DFT results

CsCl-type NiGa; DFT (r2SCAN); intrinsic resistivity at 300 K: 10.0 μΩ-cm
Sr<sub>2</sub>ScAlO<sub>5</sub> in Ima2; DFT (r2SCAN); gravimetric heat capacity at constant volume (298 K): 0.536 J/(g K)
Na2PtSe2 in Cmc21, at 300 K; DFT (r2SCAN); ω at 50% κ<sub>ph</sub> accumulation: 48 cm-1; ω at 90% κ<sub>ph</sub> accumulation: 101 cm-1
Lu<sub>2</sub>CCl<sub>2</sub> in R-3m, n-type conduction; HSE06 with spin–orbit coupling; maximum S²σ/τ at 300 K: 25 ×10¹⁰ W/(m K² s); maximum S²σ/τ at 600 K: 48 ×10¹⁰ W/(m K² s); maximum S²σ/τ at 900 K: 70 ×10¹⁰ W/(m K² s)